## oxygen vacancy (V_O) close to the interface between amorphous HfO2 and amorphous In3GaZn2O8, distance to interface 1 = 6.4 Å, in a-In3GaZn2O8, nearest neighbors 1 × Ga, 2 × In, 1 × Zn
TASK results
remark: one site in one model; a metastable level in HSE06; not converged with the cell's size; the same calculation in HSE06 missed its lab check
transition level above valence band of amorphous In3GaZn2O8 (+1/0): 1.00 eV